formula & space group & case & theory & result & observed \\
\hline
Cd$_5$SSe$_2$Te$_2$ & R3m, #160 & (11$\bar{2}$0) slab, film thickness 8.9 Å & PBEsol & IP 5.6 eV & - \\
GeSe$_2$ & Fdd2, #43 & - & HSE06 & theoretical energy gap 2.5 eV & GeSe2 (amorphous): optical gap 2.2 eV (optical absorption) \\
low cristobalite (SiO$_2$) & - & neutral Cu interstitial defect, periodic cell with 24 atoms & PBEsol+D3(BJ) & net spin magnetic moment per cell 0.969 Bohr magnetons; maximum local spin moment 0.235 Bohr magnetons & - \\
NbWSe3S & Cm & sheet, 2 layers & PBE+D3(BJ) & vacuum work function 5.5 eV & - \\